Task: estimate the r2SCAN+rVV10 result for Ca2ZnBiAs [P21/m].
Answer: rms displacement at 298 K (Ca, a) 0.144 Å, rms displacement at 298 K (Ca, b) 0.112 Å, rms displacement at 298 K (Ca, c) 0.119 Å, rms displacement at 298 K (Zn, a) 0.120 Å, rms displacement at 298 K (Zn, b) 0.122 Å and rms displacement at 298 K (Zn, c) 0.157 Å

Task: estimate the DFT-r2SCAN result for AlTb [Pbcm].
Answer: rms displacement at 298 K (Tb, a) 0.085 Å, rms displacement at 298 K (Tb, b) 0.087 Å, rms displacement at 298 K (Tb, c) 0.091 Å, rms displacement at 298 K (Al, a) 0.089 Å, rms displacement at 298 K (Al, b) 0.087 Å and rms displacement at 298 K (Al, c) 0.089 Å

Q: What does DFT-r2SCAN give for BaAs2O6 [C2/c]?
A: The rms displacement at 298 K (O, a) is 0.096 Å, the rms displacement at 298 K (O, b) is 0.094 Å and the rms displacement at 298 K (O, c) is 0.095 Å.

Task: estimate the r2SCAN+U result for GdTi2O5 [Pbam].
Answer: rms displacement at 298 K (Gd, a) 0.075 Å, rms displacement at 298 K (Gd, b) 0.063 Å, rms displacement at 298 K (Gd, c) 0.071 Å, rms displacement at 298 K (Ti, a) 0.065 Å, rms displacement at 298 K (Ti, b) 0.063 Å and rms displacement at 298 K (Ti, c) 0.062 Å

Task: estimate the DFT-r2SCAN result for Ba3P4O13 [P-1].
Answer: rms displacement at 298 K (Ba, a) 0.095 Å, rms displacement at 298 K (Ba, b) 0.109 Å, rms displacement at 298 K (Ba, c) 0.108 Å, rms displacement at 298 K (P, a) 0.088 Å, rms displacement at 298 K (P, b) 0.088 Å and rms displacement at 298 K (P, c) 0.094 Å

Task: estimate the r2SCAN+rVV10 result for Rb6IBr5 [C2/m].
Answer: rms displacement at 298 K (Br, a) 0.181 Å, rms displacement at 298 K (Br, b) 0.181 Å and rms displacement at 298 K (Br, c) 0.182 Å

Q: What does DFT-r2SCAN give for Pb2SeO4F2 [C2/c]?
A: The rms displacement at 298 K (Pb, a) is 0.125 Å, the rms displacement at 298 K (Pb, b) is 0.124 Å, the rms displacement at 298 K (Pb, c) is 0.120 Å, the rms displacement at 298 K (Se, a) is 0.105 Å, the rms displacement at 298 K (Se, b) is 0.092 Å and the rms displacement at 298 K (Se, c) is 0.102 Å.

Task: estimate the r2SCAN+U result for KCrF3 [C2/m].
Answer: rms displacement at 298 K (K, a) 0.146 Å, rms displacement at 298 K (K, b) 0.143 Å, rms displacement at 298 K (K, c) 0.144 Å, rms displacement at 298 K (Cr, a) 0.091 Å, rms displacement at 298 K (Cr, b) 0.096 Å and rms displacement at 298 K (Cr, c) 0.095 Å

Q: What does DFT-r2SCAN give for VSbO4 [P2_1/c]?
A: The rms displacement at 298 K (V, a) is 0.055 Å, the rms displacement at 298 K (V, b) is 0.059 Å, the rms displacement at 298 K (V, c) is 0.057 Å, the rms displacement at 298 K (Sb, a) is 0.050 Å, the rms displacement at 298 K (Sb, b) is 0.050 Å and the rms displacement at 298 K (Sb, c) is 0.048 Å.

Task: estimate the DFT-r2SCAN result for Ca3SiO [Pnma].
Answer: rms displacement at 298 K (O, a) 0.080 Å, rms displacement at 298 K (O, b) 0.080 Å and rms displacement at 298 K (O, c) 0.080 Å

Task: estimate the DFT-r2SCAN result for KIn(CO3)2 [R-3].
Answer: rms displacement at 298 K (O, c) 0.143 Å and rms displacement at 298 K (O, perpendicular to c) 0.106 Å

Q: What does r2SCAN+rVV10 give for CaSr2BaTe4 [P2/m]?
A: The rms displacement at 298 K (Ba, a) is 0.105 Å, the rms displacement at 298 K (Ba, b) is 0.103 Å, the rms displacement at 298 K (Ba, c) is 0.107 Å, the rms displacement at 298 K (Sr, a) is 0.111 Å, the rms displacement at 298 K (Sr, b) is 0.109 Å and the rms displacement at 298 K (Sr, c) is 0.112 Å.